Simulation summary

[DFT-LDA] Sn₄Cu₃Au (C2), -1% biaxial strain in the (001) plane: density of states within about 0.4 eV of the Fermi level = 0.319 states/eV per atom, energy relative to the unstrained cell = 1.897 meV/atom, mean in-plane stress, positive in tension = -1.669 GPa
[r2SCAN meta-GGA] Bi₃Ba₄ (I4̄3d), +1.5% biaxial strain in the (111) plane, other dimensions held (remark: doubtful): density of states within about 0.4 eV of the Fermi level = 0.640 states/eV per atom